First-principles data

- interface between Zr and amorphous SiO2: r²SCAN (remark: a learned potential made the glass) WF_eff 3.69 eV, Φm of the separated electrode 3.43 eV, work of adhesion Wad for rigid separation 2.97 J m⁻²
- Os on amorphous Al2O3: r²SCAN (remark: a learned potential made the glass; this method failed a lab check: effective work function on HfO₂) WF_eff 4.50 eV